Simulation summary

r²SCAN gives a Mn substitutional on W in monoclinic CaWO₄ in #15 (1 of 4 replaced) a total spin moment m_s of the cell of 1 μB and a max. atomic spin moment m_s of 0.827 μB.
TASK predicts that Ni substituting for Bi (site 2 of 2) in BiTaO4 in P-1 (25% Ni) has a total spin moment m_s of the cell of 0.997 μB and a max. atomic spin moment m_s of 0.811 μB.
mBJ predicts that neutral Mn on the Sc site in orthorhombic Sc₂MnTeO₈ in #65 (cell size N_atoms = 24) has a total spin moment m_s of the cell of 10 μB and a max. atomic spin moment m_s of 3.496 μB.
HSE06 gives a Te substitutional on Fe in rhombohedral Fe₂O₃ in #167 (1 of 16 replaced) a total spin moment m_s of the cell of 72 μB and a max. atomic spin moment m_s of 4.180 μB.
TASK gives an O substitutional on N (site 2 of 3) in α-P₃N₅ in #15 (1 of 20 replaced) a total spin moment m_s of the cell of 1 μB and a max. atomic spin moment m_s of 0.300 μB.
r²SCAN gives a Mn substitutional on Zr in tetragonal ZrO₂ (1 of 8 replaced) a total spin moment m_s of the cell of 3 μB and a max. atomic spin moment m_s of 2.869 μB.
r²SCAN predicts that neutral Cu on the Se site in tetragonal CuMn₂InSe₄ in #121 (cell size N_atoms = 32) (remark: doubtful) has a total spin moment m_s of the cell of 0.333 μB and a max. atomic spin moment m_s of 4.290 μB.
HSE06 predicts that Te substituting for Cu in stannite Cu2CdSnS4 in I-42m (1 in 8) (remark: doubtful) has a total spin moment m_s of the cell of 0.000 μB and a max. atomic spin moment m_s of 0.001 μB.
r2SCAN+D4 predicts that Bi2CN17 in P1 (close pair) has a total spin moment m_s of the cell of 2 μB and a max. atomic spin moment m_s of 0.493 μB.
LDA gives a Zr substitutional on Al in chalcopyrite AgAlSe₂ (1 of 10 replaced) a total spin moment m_s of the cell of 0.926 μB and a max. atomic spin moment m_s of 0.816 μB.
r²SCAN predicts that neutral H at an interstitial site in tetragonal HgZn₄S₅ in #82 (cell size N_atoms = 30) has a total spin moment m_s of the cell of 0.928 μB and a max. atomic spin moment m_s of 0.095 μB.
PBEsol gives a Mn substitutional on vanadium (site 1 of 3) in monoclinic BaV₃O₈ in #11 (1 of 12 replaced) a total spin moment m_s of the cell of 6 μB and a max. atomic spin moment m_s of 2.107 μB.
r2SCAN+rVV10 predicts that Zn substituting for In in LiInSi2O6 in C2/c (1 in 4) has a total spin moment m_s of the cell of 1 μB and a max. atomic spin moment m_s of 0.234 μB.
HSE06+D3(BJ) predicts that an In substitutional on Mo in orthorhombic ZrMo₂VS₈ in #44 (1 of 4 replaced) has a total spin moment m_s of the cell of 5.001 μB and a max. atomic spin moment m_s of 1.106 μB.
AM05 gives a Ca substitutional on Mg in monoclinic Mg₂MnO₃ in #12 (1 of 8 replaced) a total spin moment m_s of the cell of 0.000 μB and a max. atomic spin moment m_s of 4.447 μB.
PBEsol predicts that a neutral Al vacancy defect (site 2 of 4) in orthorhombic InAl₄P₄As in #44 (cell size N_atoms = 30) (remark: doubtful) has a total spin moment m_s of the cell of 0.479 μB and a max. atomic spin moment m_s of 0.082 μB.
r²SCAN gives P substituting for O (3-fold site) in GdNbO4 in C2/c (1 in 16) (remark: doubtful: the run may have ended in a false, metastable or unconverged electronic or spin state) a total spin moment m_s of the cell of 29 μB.
r2SCAN+rVV10 predicts that an O substitutional on F (next to 1 Au) in monoclinic CuAuF₅ in #15 (1 of 20 replaced) has a total spin moment m_s of the cell of 5 μB and a max. atomic spin moment m_s of 0.909 μB.
r²SCAN gives an Ag substitutional on Sr in orthorhombic SrCa₂WN₄ in #31 (1 of 4 replaced) a total spin moment m_s of the cell of 1 μB and a max. atomic spin moment m_s of 0.215 μB.
r²SCAN gives Sb substituting for Te (site 4 of 4) in Cd3Zn5S4Te4 in P3m1 (1 in 12) (remark: doubtful: the moment doesn't fit the electron count, so bands are partly filled on this k-mesh) a total spin moment m_s of the cell of 0.553 μB and a max. atomic spin moment m_s of 0.104 μB.
PBEsol gives a Pb substitutional on Bi (site 2 of 2) in triclinic CsBi₂Br₇ in #2 (1 of 8 replaced) a total spin moment m_s of the cell of 1 μB and a max. atomic spin moment m_s of 0.166 μB.
r²SCAN gives a neutral La vacancy in LaY3O6 in R3 (70-atom cell) a total spin moment m_s of the cell of 3 μB and a max. atomic spin moment m_s of 0.599 μB.
vdW-DF-C09 predicts that a Pt substitutional on Ni in hexagonal Ni₃In in #194 (1 of 18 replaced) (remark: doubtful) has a total spin moment m_s of the cell of 2.684 μB.
HLE17 predicts that a Sb substitutional on S (next to 3 Ba and 3 Ca) in trigonal Ba₂CaS₃ in #164 (1 of 12 replaced) has a total spin moment m_s of the cell of 1 μB and a max. atomic spin moment m_s of 0.326 μB.
PBEsol predicts that a Na substitutional on Nb in layered LiNbO₂ (1 of 8 replaced) (remark: doubtful: the moment doesn't fit the electron count, so bands are partly filled on this k-mesh) has a total spin moment m_s of the cell of 1.875 μB and a max. atomic spin moment m_s of 0.278 μB.
SOGGA predicts that neutral Rh on the Mn site in tetragonal MgMn₂Rh₃ in #123 (cell size N_atoms = 24) (remark: doubtful) has a total spin moment m_s of the cell of 28.16 μB.
r2SCAN+D3(BJ) predicts that a Pt substitutional on Ir in tetragonal Rb₃IrO₄ in #139 (1 of 4 replaced) (remark: doubtful: the cells may be in different spin or electronic states, so their differences needn't come from the stated change) has a total spin moment m_s of the cell of 9 μB.
LDA gives a Zr substitutional on Ta in trigonal K₃Ta₂BiO₉ in #164 (1 of 4 replaced) (remark: doubtful) a total spin moment m_s of the cell of 0.080 μB and a max. atomic spin moment m_s of 0.012 μB.
r2SCAN+rVV10 gives a Bi substitutional on Hf in monoclinic HfCl₂Br₂ in #13 (1 of 6 replaced) a total spin moment m_s of the cell of 1 μB and a max. atomic spin moment m_s of 0.174 μB.
BEEF-vdW predicts that a vanadium substitutional on W in trigonal RbInW₂O₈ in #164 (1 of 6 replaced) has a total spin moment m_s of the cell of 1 μB and a max. atomic spin moment m_s of 0.414 μB.
PBEsol gives a neutral Cs vacancy defect in orthorhombic Cs₂GeAs₂ in #72 (cell size N_atoms = 30) (remark: doubtful) a total spin moment m_s of the cell of 0.483 μB and a max. atomic spin moment m_s of 0.048 μB.
vdW-DF-C09 gives a Mg substitutional on La in triclinic Ba₂LaRuO₆ in #2 (1 of 4 replaced) (remark: not the ground state) a total spin moment m_s of the cell of 10.91 μB.